DFT results

DFT-HSE06 gives a neutral Ga vacancy (site 2 of 2) in ordered Ga0.5Al0.5P (space group Pmm2, #25) (48-site supercell, all Δμ = 0 relative to the elemental phases) (remark: doubtful) a defect formation enthalpy ΔHf of 5.34 eV.
DFT-r2SCAN predicts that a neutral O vacancy (site 1 of 2) in NiBi2O6 (space group Pnnm, #58) (36-site supercell, all Δμ = 0 relative to the elemental phases) has a defect formation enthalpy ΔHf of 1.09 eV.
DFT-r2SCAN predicts that a neutral Mo-on-Nb antisite (site 3 of 3) in Nb3Mo4 (space group R3m) (28-atom cell, Mo-rich) has a defect formation enthalpy ΔHf of -0.16 eV.
DFT-r2SCAN gives a neutral N vacancy (site 1 of 5) in Hf2Nb4CN5 (space group P3m1, #156) (48-site supercell, all Δμ = 0 relative to the elemental phases) a defect formation enthalpy ΔHf of 2.77 eV.
DFT-r2SCAN gives a neutral Ga-on-Au antisite in AuGa2Se4 (space group P-42m) (28-atom cell, from the pure elements) a defect formation enthalpy ΔHf of -2.16 eV.
DFT-HSE06 gives neutral interstitial H in Fe8Al (space group I4/mmm, #139) (27-atom cell, Al-rich growth conditions) (remark: doubtful: it includes the strain energy of another functional's geometry) a defect formation enthalpy ΔHf of 0.19 eV.
DFT-HSE06 gives neutral interstitial Cu in ordered In0.5Al0.5As0.375Sb0.625 (space group Cm, #8) (32-site supercell, all Δμ = 0 relative to the elemental phases) (remark: doubtful: it includes the strain energy of another functional's geometry) a defect formation enthalpy ΔHf of 1.65 eV.
AM05 predicts that a neutral Mg vacancy (14-fold site) in Sr4Mg3Al (space group P4/mmm) (32-atom cell, from the pure elements) (remark: doubtful: it includes the strain energy of another functional's geometry) has a defect formation enthalpy ΔHf of 1.04 eV.
r2SCAN+SOC predicts that a neutral C vacancy (site 1 of 2) in Zr6C3N2 (space group C2/m, #12) (33-site supercell, all Δμ = 0 relative to the elemental phases) has a defect formation enthalpy ΔHf of 2.95 eV.
PET-OMat-S (machine-learned potential) predicts that neutral antisite Ir on the Co sublattice in Ir2CoGa4 (space group R-3m, #166) (28-site supercell, all Δμ = 0 relative to the elemental phases) has a defect formation enthalpy ΔHf of -0.12 eV.
DFT-r2SCAN predicts that neutral antisite P on the Rh sublattice in skutterudite rhodium triphosphide (32-atom cell, Rh-rich growth conditions) has a defect formation enthalpy ΔHf of 5.07 eV.
DFT-HSE06 predicts that a neutral Mn vacancy in HMnNiO3 (space group Cmc21, #36) (24-site supercell, all Δμ = 0 relative to the elemental phases) (remark: doubtful: it includes the strain energy of another functional's geometry) has a defect formation enthalpy ΔHf of 8.04 eV.
DFT-PBEsol predicts that a neutral O vacancy (next to 1 Cu and 3 Ga) in ordered CuIn0.5Ga0.5O2 (space group P-3m1, #164) (32-site supercell, all Δμ = 0 relative to the elemental phases) has a defect formation enthalpy ΔHf of 4.40 eV.
rev-vdW-DF2 predicts that a neutral W vacancy in TiNbWN3 (space group P-6, #174) (36-site supercell, all Δμ = 0 relative to the elemental phases) (remark: doubtful: it includes the strain energy of another functional's geometry) has a defect formation enthalpy ΔHf of 2.70 eV.
PET-MAD-S 1.6 (machine-learned potential) gives neutral antisite Pt on the Bi sublattice in BaPtBi (space group P-6m2, #187) (24-site supercell, all Δμ = 0 relative to the elemental phases) a defect formation enthalpy ΔHf of 0.70 eV.
DFT-HSE06 gives neutral antisite Ga on the P sublattice (site 3 of 6) in ordered In0.5Ga0.5P0.75As0.25 (space group Pm, #6) (32-site supercell, all Δμ = 0 relative to the elemental phases) (remark: doubtful: it includes the strain energy of another functional's geometry) a defect formation enthalpy ΔHf of 2.62 eV.